DFT results

At the rev-vdW-DF2 level, H adsorbed as a single atom on CoAl(110) with Al/Co termination and 4.4 AlCl units per nm² preadsorbed (supercell area of 0.91 nm²) shows a shortest H–Co bond length between adsorbate and surface of 1.66 Å.